HSE12s gives barium cuprate (BaCuO2) (Cmmm, no. 65) (+1.6% uniaxial strain along [010]) an energy difference ΔE with respect to the unstrained lattice of 2.878 meV per atom and a uniaxial stress (tension positive) of 3.804 GPa.
DFT-r2SCAN gives BC8 elemental silicon (+3.6% uniaxial strain along [001]) an energy difference ΔE with respect to the unstrained lattice of 13.12 meV per atom and a uniaxial stress (tension positive) of 6.375 GPa.
EAM (force field) gives body-centered cubic wolfram (-0.75% uniaxial strain along [111]) an energy difference ΔE with respect to the unstrained lattice of 1.174 meV per atom and a uniaxial stress (tension positive) of -3.309 GPa.
PET-OMAD-S (machine-learned potential) predicts that In2AlP2As (P3m1, no. 156) (+1.6% biaxial strain in the (0001) plane) has an energy difference ΔE with respect to the unstrained lattice of 5.095 meV per atom and an average in-plane stress (tensile positive) of 2.038 GPa.
vdW-DF-C09 gives Sr4AuZn3 (Pmm2, no. 25) (-3% biaxial strain in the (001) plane) (remark: doubtful) an energy difference ΔE with respect to the unstrained lattice of 9.393 meV per atom.
DFT-r2SCAN predicts that indium monoantimonide (InSb) (Pmna, no. 53) (-1.5% uniaxial strain along [001]) (remark: doubtful) has an energy difference ΔE with respect to the unstrained lattice of 1.345 meV per atom.
DFT-PBEsol predicts that CsRb4CuSb2 (R-3m) (+0.75% shear strain between [0001] and [1-100]) has an energy difference ΔE with respect to the unstrained lattice of 0.013 meV per atom and a τ of 0.014 GPa.
MACE-MPA-0 (machine-learned potential) gives bcc elemental iron (+3% biaxial strain in the (110) plane) an energy difference ΔE with respect to the unstrained lattice of 24.10 meV per atom and an average in-plane stress (tensile positive) of 10.21 GPa.
DFT-PBEsol gives ordered Ga0.25Al0.75P0.5Sb0.5 (Cm, no. 8) (+3% biaxial strain in the (001) plane, other dimensions held) an energy difference ΔE with respect to the unstrained lattice of 20.18 meV per atom and an average in-plane stress (tensile positive) of 4.139 GPa.
MACE-MPA-0 (machine-learned potential) predicts that Mo4CrSi3 (I4/mcm, no. 140) (-1% biaxial strain in the (100) plane) has an energy difference ΔE with respect to the unstrained lattice of 3.786 meV per atom and an average in-plane stress (tensile positive) of -4.537 GPa.
SevenNet-l3i5 (machine-learned potential) predicts that Ta3Ni4 (I4/mmm, no. 139) (-0.8% biaxial strain in the (110) plane) has an energy difference ΔE with respect to the unstrained lattice of 1.766 meV per atom and an average in-plane stress (tensile positive) of -2.560 GPa.
MACE-MPA-0 (machine-learned potential) predicts that YNbSe4 (C2/c) (+2.25% biaxial strain in the (100) plane) has an energy difference ΔE with respect to the unstrained lattice of 5.227 meV per atom and an average in-plane stress (tensile positive) of 1.480 GPa.
SevenNet-0 (machine-learned potential) predicts that C54 titanium digermanide (+1% uniaxial strain along [100]) has an energy difference ΔE with respect to the unstrained lattice of 0.371 meV per atom and a uniaxial stress (tension positive) of 0.712 GPa.
MACE-MPA-0 (machine-learned potential) gives Ti4SnSiC2 (P-6m2) (-0.5% uniaxial strain along [11-20]) an energy difference ΔE with respect to the unstrained lattice of 0.260 meV per atom and a uniaxial stress (tension positive) of -1.204 GPa.
DFT-r2SCAN predicts that La5CoSn (P4/mmm, no. 123) (-3.6% biaxial strain in the (001) plane) has an energy difference ΔE with respect to the unstrained lattice of 17.94 meV per atom and an average in-plane stress (tensile positive) of -2.684 GPa.
MEAM (force field) predicts that CoPt3 (Pm-3m, no. 221) (+1% uniaxial strain along [001]) has an energy difference ΔE with respect to the unstrained lattice of 0.648 meV per atom and a uniaxial stress (tension positive) of 1.468 GPa.
DFT-PBEsol gives scandium sesquitelluride (Sc2Te3) (Fddd, no. 70) (+3.6% shear strain between [100] and [001]) an energy difference ΔE with respect to the unstrained lattice of 3.473 meV per atom and a τ of 1.083 GPa.
EAM (force field) predicts that FeCoPd6 (P4/mmm) (-2.25% biaxial strain in the (001) plane) has an energy difference ΔE with respect to the unstrained lattice of 8.582 meV per atom and an average in-plane stress (tensile positive) of -4.544 GPa.
MACE-MPA-0 (machine-learned potential) predicts that FePtPdNi (Pmm2) (-3.6% biaxial strain in the (100) plane, other dimensions held) has an energy difference ΔE with respect to the unstrained lattice of 55.70 meV per atom and an average in-plane stress (tensile positive) of -19.99 GPa.
DFT-HSE06 predicts that Mg3Pd4Ga2 (P-3m1, no. 164) (-2.4% biaxial strain in the (0001) plane) (remark: doubtful) has an energy difference ΔE with respect to the unstrained lattice of 13.90 meV per atom.
Tersoff (force field) predicts that BeO (P42/mnm) (+3% biaxial strain in the (100) plane, other dimensions held) has an energy difference ΔE with respect to the unstrained lattice of 21.77 meV per atom and an average in-plane stress (tensile positive) of 13.54 GPa.
DFT-HSE06 predicts that LaPd2Al2 (P4/nmm, no. 129) (+1.5% biaxial strain in the (001) plane) has an energy difference ΔE with respect to the unstrained lattice of 3.011 meV per atom and an average in-plane stress (tensile positive) of 1.794 GPa.
HSE12s gives SrMgAg2In2 (P-3m1, no. 164) (+1% biaxial strain in the (0001) plane) (remark: doubtful) an energy difference ΔE with respect to the unstrained lattice of 1.975 meV per atom.
SevenNet-l3i5 (machine-learned potential) predicts that CrIr3 (P63/mmc, no. 194) (+1.5% uniaxial strain along [0001]) has an energy difference ΔE with respect to the unstrained lattice of 3.613 meV per atom and a uniaxial stress (tension positive) of 5.620 GPa.
DFT-PBEsol predicts that W10O29 (P2/m, no. 10) (+3.6% shear strain between [001] and [010]) (remark: doubtful: the cells may differ in a second way, such as a distortion that only some of them made, so their differences needn't come from the stated change) has an energy difference ΔE with respect to the unstrained lattice of 3.284 meV per atom.
DFT-r2SCAN gives MgCd3Se3Te (Pmm2) (+1% biaxial strain in the (001) plane) an energy difference ΔE with respect to the unstrained lattice of 1.482 meV per atom and an average in-plane stress (tensile positive) of 1.151 GPa.
PET-OMAD-S+D3(BJ) (machine-learned potential) predicts that monoclinic tetrathiafulvalene (C6H4S4) (+1% biaxial strain in the (001) plane) has an energy difference ΔE with respect to the unstrained lattice of 0.214 meV per atom and an average in-plane stress (tensile positive) of 0.260 GPa.
PET-MAD-S 1.6 (machine-learned potential) predicts that B7N4P3 (I-4m2, no. 119) (+3% uniaxial strain along [100], other dimensions held) has an energy difference ΔE with respect to the unstrained lattice of 10.93 meV per atom and a uniaxial stress (tension positive) of 13.97 GPa.
r2SCAN+D3(BJ) predicts that tetradymite-type Bi2Te2Se (R-3m) (-0.75% uniaxial strain along [1-100]) has an energy difference ΔE with respect to the unstrained lattice of 0.336 meV per atom and a uniaxial stress (tension positive) of -0.428 GPa.
PET-OMAD-S (machine-learned potential) gives ordered Hf0.5Zr0.5Mo2O8 (C2, no. 5) (+0.5% biaxial strain in the (001) plane) an energy difference ΔE with respect to the unstrained lattice of 0.393 meV per atom and an average in-plane stress (tensile positive) of 0.940 GPa.
rev-vdW-DF2 gives alpha-molybdic anhydride (Pnma, no. 62) (+2.4% biaxial strain in the (010) plane) an energy difference ΔE with respect to the unstrained lattice of 3.353 meV per atom and an average in-plane stress (tensile positive) of 1.972 GPa.
PET-OMAD-S+D3(BJ) (machine-learned potential) gives CaZnSiGeN4 (I-4, no. 82) (+2% biaxial strain in the (001) plane, other dimensions held) an energy difference ΔE with respect to the unstrained lattice of 10.65 meV per atom and an average in-plane stress (tensile positive) of 7.078 GPa.